Computed values

| Compound | Case | Method | Remark | Nuclear quadrupole interaction constant C_Q(¹¹⁵In) [MHz] |
|---|---|---|---|---|
| amorphous In-Ga oxide (In:Ga = 3:1) | In atom (bonded to 5 O at 2.05 to 2.30 Å), defect-free, quenched sample 4 | r2SCAN with semicore states | such values missed their lab check, which had only other elements; a learned potential made the glass | -161 |